Simulation summary

a-InGaZnO₄ at a low density of 5.53 g/cm³, Zn atom (neighbours O at 1.91, 1.92 and 2.01 Å; H at 1.77 Å; nearest metal Zn at 3.13 Å; 1.77 Å from the defect) at an O vacancy holding two H (charge +1; as two H on metals; the missing O was bonded to 1 Ga and 2 Zn; nearest metals Zn at 1.8 Å, Ga at 2.2 Å, Zn at 2.5 Å, Zn at 3.3 Å and Ga at 3.7 Å) by LAK on r²SCAN geometries (remark: a learned potential made the glass; the structure isn't a minimum in HSE06; this form is never the stable one in HSE06) → net s spin on the atom (in its PAW sphere) -0.007 electrons, net p spin on the atom (in its PAW sphere) 0.010 electrons, net d spin on the atom (in its PAW sphere) 0.050 electrons